DFT-r2SCAN run on Ag4GaTa3O12 (space group P21/m), (11-1) surface finished: surface energy per unit area = 1.01 J m-2
HSE06 with spin-orbit coupling where it matters, averaged at 300 K, over all directions run on orthorhombic ordered Mg0.25Zn0.75O (space group Pmn2_1), carriers: holes finished: HSE06 mean hole effective mass m_h* = 2.53 mₑ
DFT-r2SCAN run on BaGa4O7 (space group P63/m) finished: density = 5.73 g/cm3, energy above the lowest-energy combination of other phases = -6 meV/atom, atomisation energy per atom = 5.09 eV/atom
r2SCAN+rVV10 run on Ca4Cd2As2Te3 (space group P-3m1) finished: density = 4.92 g/cm3, energy above the lowest-energy combination of other phases = 3 meV/atom, atomisation energy per atom = 3.67 eV/atom
DFT-r2SCAN run on trigonal Nb5Os2W (space group P3_121) finished: net magnetization = 0.00 μ_B/atom
r2SCAN+rVV10 run on triclinic As6CrGdIn16Se36 (space group P1) finished: ΔE_f = -0.56 eV/atom
DFT-r2SCAN run on Pb2ZnSi2O7 (space group P-421m), (001) surface finished: E_ads(H2O) = -0.62 eV
DFT-HSE06 run on rhombohedral O6TlY3 (space group R-3) finished: calculated E_gap = 3.67 eV